First-principles data

[PBEsol] Ba2SrCa intermetallic (Cmm2): lowest Γ-point phonon frequency excluding acoustic modes (imaginary reported as negative) = 26.77 1/cm
[PBEsol] ReB2 (rhenium diboride) (R-3m), +1.6% biaxial strain in the (10-10) plane, other dimensions held: lowest Γ-point phonon frequency excluding acoustic modes (imaginary reported as negative) = 79.13 1/cm
[AM05] Ti6Ga2As (titanium gallium arsenide) (P-62m): density of states within about 0.2 eV of the Fermi energy = 0.825 states/eV per atom
[MACE-MPA-0 (machine-learned potential)] Sr2IrH5 (I4mm): bulk modulus K = 48 GPa
[r2SCAN+rVV10+SOC] AuAlS2 (Pccm): E_f = -0.83 eV/atom
[rVV10] SnSe (tin monoselenide) (P3m1), on the lattice of GeSe (remark: doubtful: it relaxed to a cell whose proportions differ from the given one's by over 8%; without LO-TO splitting): highest optical phonon frequency at Γ = 172 1/cm
[r2SCAN0] Ca4 Cl1 I1 N2 (P-6m2): theoretical bandgap energy = 4.47 eV
[r2SCAN] C1 Ge2 Si7 (R3m): density of states within about 0.2 eV of the Fermi energy = 0.045 states/eV per atom